First-principles data

r2SCAN run on AlRh₂Mg₃Y₃ in P-62m finished: width of the energy range where the principal components of Re ε differ in sign = 0.00 eV, mean imaginary part of the interband dielectric function from 800 to 2500 nm = 38
r2SCAN run on Sc2Ni3Ge in R-3m finished: width of the energy range where the principal components of Re ε differ in sign = 0.00 eV, mean imaginary part of the interband dielectric function from 800 to 2500 nm = 40
r2SCAN run on Zn₃MgSc in Cmcm finished: width of the energy range where the principal components of Re ε differ in sign = 0.00 eV, mean imaginary part of the interband dielectric function from 800 to 2500 nm = 45
r2SCAN run on Mg14AlSb in P-6m2 finished: width of the energy range where the principal components of Re ε differ in sign = 0.00 eV, mean imaginary part of the interband dielectric function from 800 to 2500 nm = 85
r2SCAN run on Ni₂Ti₂Zr in P4/mbm finished: width of the energy range where the principal components of Re ε differ in sign = 0.00 eV, mean imaginary part of the interband dielectric function from 800 to 2500 nm = 58
r2SCAN run on ScGa2Al3 in C2/c finished: width of the energy range where the principal components of Re ε differ in sign = 0.00 eV, mean imaginary part of the interband dielectric function from 800 to 2500 nm = 62
r2SCAN run on Ni₅Si₃ in C2/c finished: width of the energy range where the principal components of Re ε differ in sign = 0.00 eV, mean imaginary part of the interband dielectric function from 800 to 2500 nm = 39
r2SCAN run on Al₄AuRhY₂ in Amm2 finished: width of the energy range where the principal components of Re ε differ in sign = 0.00 eV, mean imaginary part of the interband dielectric function from 800 to 2500 nm = 26